Simulation summary

According to rev-vdW-DF2, SiHF(ads) on CoSi(100) with Co/Si termination has a smallest bond length between Si of the adsorbate and Co of the surface of 2.19 angstrom, a shortest Si-Si bond length at the adsorbate/surface interface of 2.31 angstrom, a smallest bond length between H of the adsorbate and Co of the surface of 1.59 angstrom, a F–Si bond length in the adsorbate of 1.60 angstrom and a Si–H bond length in the adsorbate of 1.76 angstrom.

At the rev-vdW-DF2 level, adsorbed cyclo[C(CH2CH3)(SiCl)CHCHCHCH] on the Si-terminated CoSi2(111) surface shows a smallest bond length between Si of the adsorbate and Co of the surface of 2.23 angstrom, a shortest Si-Si bond length at the adsorbate/surface interface of 2.38 angstrom, a smallest bond length between C of the adsorbate and Si of the surface of 1.99 angstrom, a largest C-C bond length inside the adsorbate of 1.59 angstrom, a C–Si bond length in the adsorbate of 1.93 angstrom and a Si–Cl bond length in the adsorbate of 2.10 angstrom.